Simulation summary

tetragonal Mg-Pd-Al compound Mg3Pd4Al (I4/mmm)
functional: PET-MAD-S 1.6 (machine-learned potential)
Hill-averaged shear modulus G_H: 35.59 GPa
VRH Young's modulus: 95.74 GPa
elastic modulus C11: 172.0 GPa
elastic modulus C12: 45.57 GPa
elastic modulus C13: 93.48 GPa
elastic modulus C33: 117.7 GPa

monoclinic AgSeO3 (P2_1/m)
functional: DFT-r2SCAN
Hill-averaged shear modulus G_H: 36.77 GPa
VRH Young's modulus: 95.64 GPa
Poisson's ratio (Voigt–Reuss–Hill average): 0.301
longitudinal sound velocity v_l (polycrystalline): 4.530 km/s
S-wave velocity of the polycrystalline material: 2.418 km/s

tetragonal Ta-Pd-Al-In compound Ta2Pd2AlIn (P-4m2)
functional: DFT (LDA)
Hill-averaged shear modulus G_H: 71.13 GPa
VRH Young's modulus: 187.6 GPa
elastic modulus C11: 274.8 GPa
elastic modulus C12: 108.4 GPa
elastic modulus C13: 133.9 GPa

tetragonal scandium gallium oxide Sc4Ga2O (I4/mmm)
functional: MACE-MPA-0 (machine-learned potential)
Hill-averaged shear modulus G_H: 37.76 GPa
VRH Young's modulus: 97.92 GPa
elastic modulus C11: 151.6 GPa
elastic modulus C12: 56.98 GPa
elastic modulus C13: 44.57 GPa
elastic modulus C33: 130.3 GPa

orthorhombic Mn-Cu-Pt-Ni compound Mn3CuPtNi7 (Pmmm)
functional: PET-OMat-S (machine-learned potential)
Hill-averaged shear modulus G_H: 85.81 GPa
VRH Young's modulus: 219.8 GPa
Poisson's ratio (Voigt–Reuss–Hill average): 0.281
longitudinal sound velocity v_l (polycrystalline): 5.372 km/s
S-wave velocity of the polycrystalline material: 2.965 km/s
elastic Debye temperature θ_D: 431.7 K

CoFePdNi (P2/m)
functional: SevenNet-0 (machine-learned potential)
Hill-averaged shear modulus G_H: 50.21 GPa
VRH Young's modulus: 134.1 GPa
Poisson's ratio (Voigt–Reuss–Hill average): 0.335
longitudinal sound velocity v_l (polycrystalline): 4.614 km/s
S-wave velocity of the polycrystalline material: 2.298 km/s
elastic Debye temperature θ_D: 333.3 K

KBa2O6I (Fm-3m)
functional: DFT (LDA)
Hill-averaged shear modulus G_H: 45.77 GPa
VRH Young's modulus: 118.7 GPa
elastic modulus C11: 216.9 GPa
elastic modulus C12: 37.75 GPa
elastic modulus C44: 28.17 GPa

CuMo8 (I4/mmm)
functional: EAM (force field)
Hill-averaged shear modulus G_H: 111.2 GPa
VRH Young's modulus: 286.2 GPa
elastic modulus C11: 374.2 GPa
elastic modulus C12: 145.7 GPa
elastic modulus C13: 144.2 GPa
elastic modulus C33: 401.3 GPa

tetragonal Cu-Ag-Pd compound Cu3AgPd5 (I-4m2)
functional: PET-OMAD-S (machine-learned potential)
Hill-averaged shear modulus G_H: 16.71 GPa
VRH Young's modulus: 48.15 GPa
elastic modulus C11: 156.0 GPa
elastic modulus C12: 126.7 GPa
elastic modulus C13: 125.3 GPa
elastic modulus C33: 159.6 GPa

RuCo2Ni2Si10 (R3m)
functional: MACE-MPA-0 (machine-learned potential)
Hill-averaged shear modulus G_H: 44.24 GPa
VRH Young's modulus: 122.2 GPa
elastic modulus C11: 232.1 GPa
elastic modulus C12: 137.8 GPa
elastic modulus C13: 134.9 GPa
elastic modulus C33: 262.5 GPa

monoclinic manganese germanide Mn5Ge2 (C2/c)
functional: PET-OMat-S (machine-learned potential)
Hill-averaged shear modulus G_H: 48.55 GPa
VRH Young's modulus: 127.1 GPa
max. Γ phonon freq. (computed cell): 274.4 cm⁻¹
Poisson's ratio (Voigt–Reuss–Hill average): 0.309
longitudinal sound velocity v_l (polycrystalline): 4.729 km/s
S-wave velocity of the polycrystalline material: 2.487 km/s

SrAlB2O6 (R-3)
functional: MACE-MPA-0 (machine-learned potential)
Hill-averaged shear modulus G_H: 36.93 GPa
VRH Young's modulus: 98.30 GPa
elastic modulus C11: 206.5 GPa
elastic modulus C12: 80.37 GPa
elastic modulus C13: 62.80 GPa
elastic modulus C33: 104.7 GPa

In5As2Sb3 (R3m)
functional: PET-MAD-S 1.6 (machine-learned potential)
Hill-averaged shear modulus G_H: 21.30 GPa
VRH Young's modulus: 55.58 GPa
elastic modulus C11: 80.00 GPa
elastic modulus C12: 32.15 GPa
elastic modulus C13: 29.09 GPa
elastic modulus C33: 87.11 GPa

Cs2PbBr4 (C2/m)
functional: PET-MAD-S 1.6 (machine-learned potential)
Hill-averaged shear modulus G_H: 8.34 GPa
VRH Young's modulus: 21.32 GPa
Poisson's ratio (Voigt–Reuss–Hill average): 0.278
longitudinal sound velocity v_l (polycrystalline): 2.412 km/s
S-wave velocity of the polycrystalline material: 1.338 km/s
elastic Debye temperature θ_D: 129.4 K

diamond-cubic Ge (Fd-3m)
functional: PET-OMat-S (machine-learned potential)
Hill-averaged shear modulus G_H: 41.73 GPa
VRH Young's modulus: 100.1 GPa
elastic modulus C11: 95.86 GPa
elastic modulus C12: 35.36 GPa
elastic modulus C44: 51.77 GPa
Poisson's ratio (Voigt–Reuss–Hill average): 0.200
experiment: shear modulus 54.8 GPa, Young's modulus 132 GPa, C11 126 GPa (cubic, single crystal), C12 48.23 GPa (single crystal, 298 K), C44 67.3 GPa (single crystal, 298 K), Poisson's ratio 0.28

tetragonal Sc-Ru-In compound Sc5Ru4In (P4/mmm)
functional: PET-OMat-S (machine-learned potential)
Hill-averaged shear modulus G_H: 45.99 GPa
VRH Young's modulus: 121.0 GPa
elastic modulus C11: 193.6 GPa
elastic modulus C12: 80.88 GPa
elastic modulus C13: 70.36 GPa
elastic modulus C33: 159.4 GPa